C_i near the SiO2/4H-SiC interface, polar (0001) and (000-1) faces, 0.9 Å into the amorphous SiO2 from interface 1, the Si face, (0001), of 4H-SiC against SiO2, bonded to 1 C + 1 O + 1 Si at charge +2, bonded to 1 C + 2 Si at charge -2 by TASK (remark: one site in one model; the defect moves or rebonds away from this site; the same calculation in HSE06 missed its lab check) → thermodynamic transition level ε(+1/0) relative to the 4H-SiC valence band maximum 1.19 eV, thermodynamic transition level ε(0/-1) relative to the 4H-SiC valence band maximum 2.31 eV